Calculated properties

DFT (LDA) run on Rh2CuAl3 in P3m1 finished: DOS near E_F (about ±0.2 eV) = 0.539 states/eV per atom
DFT-PBEsol run on CaMg5Se6 in C2/m, #12 finished: softest optical mode frequency at q = 0 (negative if unstable) = 93.30 cm⁻¹, ε_∞ (isotropic average) = 6.599, long-wavelength index of refraction (isotropic average) = 2.569
DFT-HSE06 run on Cs2HgBr3Cl in Cm, #8 finished: electron effective mass = 0.37 mₑ
DFT-PBEsol run on Ca2YS3 in P-3m1, #164 finished: DOS near E_F (about ±0.2 eV) = 0.215 states/eV per atom, G_H = 49.01 GPa, Hill-averaged Young's modulus = 120.4 GPa, C11 = 136.3 GPa, C12 = 36.33 GPa, C13 = 49.00 GPa